Computed values

formula, space group, case, functional, density of states within about 0.2 eV of the Fermi level [states/eV per atom]
(11-20)-oriented AgPt3 surface, R-3m, film thickness 4.1 Å, v2-sregTM, 1.641